First-principles data

CdZn2Te3 [Cc], face: (0 1 0), atoms: as cut | a search for surface states (r2SCAN+rVV10) | computed part of the gap that surface states fill 0.29 eV | computed reach of filled surface states into the gap 0.00 eV | computed reach of empty surface states into the gap 0.29 eV
AlTi3N4 [Pm-3m], neutral nitrogen vacancy | DFT-r2SCAN | change of the net moment by a vacancy 0.00 μB
Mn4N3 [P4/mmm], (001) surface | DFT-r2SCAN (remark: on the second side of (001), next to Mn and N) | barrier to splitting gaseous H2 in r2SCAN 0.873 eV | transition-state energy for splitting H2 in r2SCAN 0.87 eV | energy of H2's fragments side by side in r2SCAN 0.72 eV
Li2FeI4 [P-42m] | r2SCAN+rVV10 | energy of formation -0.88 eV per atom